First-principles data

r2SCAN meta-GGA gives Sc6Bi2SbTe3 (C2/m) a crystallographic density D_x of 6.322 g/cm^3, a mean distance to the closest neighbouring atom of 2.926 angstrom, a lattice parameter a of 7.263 angstrom, a lattice parameter b of 12.58 angstrom, a c lattice constant of 7.270 angstrom and a β (conventional cell) of 109.4 degrees.